With r²SCAN+rVV10, we obtain for B1-phase GaN with Mg occupying 16.7% and Ti occupying 16.7% of cation sites (σ = 0, single SQS configuration, Ga32Mg8Ti8N48) a volume per cation site of 18.99 Å³.
Calculations on oxygen-deficient ferroelectric o-phase HfO2 (Pca2_1), uncompensated, O-site vacancy fraction 6.25% (Hf32O60 supercell, zero stress) with r²SCAN+rVV10 yield a volume per cation site of 32.79 Å³ and a mean polar displacement of the anions from their fluorite sites of 0.318 Å.
Calculations on zinc and niobium co-doped GaN, hexagonal BN-like polymorph with planarity enforced, 33.3% and 16.7% of cation sites respectively (σ = 0, single SQS configuration, Ga24Zn16Nb8N48) with r²SCAN+rVV10 yield a volume per cation site of 23.15 Å³ and a lattice constant ratio (c/a) of 1.389.
Calculations on antipolar o-ZrO2 (Pbca) (lattice-matched to the polar phase's (001) plane under +3% biaxial strain, in its own preferred orientation by energy) with r²SCAN+rVV10 yield a volume per cation site of 34.71 Å³ and a σ_∥ (mean in-plane stress, tensile positive) of 10.9 GPa.
Calculations on o-HfO2 (Pca2₁, polar) ((011)-oriented film under +2% epitaxial (biaxial) strain, coherent switching in which polar and spacer layers interchange) with r²SCAN+rVV10 yield a volume per cation site at the transition state of 34.26 Å³ and a calculated band gap (at the transition state) of 5.44 eV.
Calculations on wurtzite AlN alloyed with B at 16.7% of the cation sites ((0001) film, equibiaxial strain +3%, one SQS realization (Al40B8N48), lowest unconstrained path found for polarization switching in 48 f.u.) with r²SCAN+rVV10 yield a volume per cation site at the transition state of 20.11 Å³, a c/a ratio at the saddle point of 1.545 and a calculated band gap (at the transition state) of 4.04 eV.
Calculations on magnesium and tantalum co-doped AlN, hexagonal BN-like polymorph with planarity enforced, 16.7% and 8.33% of cation sites respectively (Al36Mg8Ta4N48 SQS supercell, one configuration, coherent with wurtzite (0001) at -1% biaxial strain) with r²SCAN+rVV10 yield a volume per cation site of 19.24 Å³, a lattice constant ratio (c/a) of 1.424 and a σ_∥ (mean in-plane stress, tensile positive) of -37.3 GPa.
Calculations on antipolar orthorhombic (Pbca) HfO2 with Zr on 50% of the cation sites, with the dopants filling adjacent cation planes in turn, normal to the polar phase's c axis (Hf16Zr16O64 supercell, zero stress) with r²SCAN+rVV10 yield a volume per cation site of 33.25 Å³.
With r²SCAN+rVV10, we obtain for zinc and zirconium co-doped GaN, hexagonal BN-like polymorph with planarity enforced, 25% and 25% of cation sites respectively (σ = 0, single SQS configuration, Ga24Zn12Zr12N48) a volume per cation site of 24.11 Å³ and a lattice constant ratio (c/a) of 1.359.
With r²SCAN+rVV10, we obtain for wurtzite GaN with B on 8.33% of the cation sites ((0001) film at -3% biaxial strain, one quasi-random Ga44B4N48 cell) a volume per cation site of 20.57 Å³, a lattice constant ratio (c/a) of 1.706, a u_avg (wurtzite internal parameter) of 0.3697 and a σ_∥ (mean in-plane stress, tensile positive) of -15.9 GPa.
With r²SCAN+rVV10, we obtain for scandium-doped ZrO2 in the polar Pca2_1 phase, Sc on 6.25% of cation sites with compensating V_O on 1.56% of O sites (in-plane lattice fixed to the polar phase's (111) plane at +2% biaxial strain, most stable orientation of this phase, one Zr30Sc2O63 special quasirandom structure) a volume per cation site of 34.63 Å³ and a σ_∥ (mean in-plane stress, tensile positive) of 5.8 GPa.
With r²SCAN+rVV10, we obtain for polar orthorhombic (Pca21) ZrO2 with Ca on 3.12% of the cation sites and Ta on 6.25% of the cation sites (stress-free, one quasi-random Zr29Ta2CaO64 cell, uniform polarization reversal with oxygen crossing the cation planes, through Pbcm) a volume per cation site at the transition state of 33.05 Å³ and a calculated band gap (at the transition state) of 4.15 eV.
With r²SCAN+rVV10, we obtain for layered hexagonal (held flat) AlN with Gd on 33.3% of the cation sites (clamped to the wurtzite phase's (0001) plane at +1% biaxial strain, one quasi-random Al32Gd16N48 cell) a volume per cation site of 24.69 Å³, a lattice constant ratio (c/a) of 1.472 and a σ_∥ (mean in-plane stress, tensile positive) of -13.0 GPa.
With r²SCAN+rVV10, we obtain for Pca21-phase ZrO2 with germanium on 6.25% of its cation sites and charge-uncompensated vacancies on 3.12% of its O sites (unstressed, a single quasi-random Zr30Ge2O62 supercell, uniform P reversal in which polar and spacer layers trade places) a volume per cation site at the transition state of 34.12 Å³ and a calculated band gap (at the transition state) of 2.80 eV.
With r²SCAN+rVV10, we obtain for AlN in the NaCl (B1) structure containing 33.3% gallium on the metal sites (σ = 0, single SQS configuration, Al32Ga16N48) a volume per cation site of 17.20 Å³.
With r²SCAN+rVV10, we obtain for t-phase Hf0.5Zr0.5O2 (space group P42/nmc) with 6.25 cation% Ce (in-plane lattice fixed to the polar phase's (001) plane at -2% biaxial strain, most stable orientation of this phase, one Hf15Zr15Ce2O64 special quasirandom structure) a volume per cation site of 32.90 Å³ and a σ_∥ (mean in-plane stress, tensile positive) of -7.8 GPa.